Calculated properties

crystal  symmetry  case  method  remark  result
2-atom Mn cluster on bare β-Mo$_2$N(001)  -  lowest-energy structure found, unreacted with the surface  r²SCAN+rVV10  this method missed its lab check; the slab's magnetism may be an artefact  binding energy per atom against isolated adatoms (positive if bound) 0.16 eV; energy to detach one atom as an isolated adatom 0.32 eV; binding energy per atom against free atoms (positive if bound) 3.01 eV
HfZrO4  Pc  La on Hf's site next to interstitial H, polar orthorhombic phase, Hf and Zr in alternate (001) planes, charge -2, C1 symmetry, local vibrational mode: the highest of 3  r2SCAN meta-GGA  -  share of the mode's kinetic energy (on the defect's H) 0.98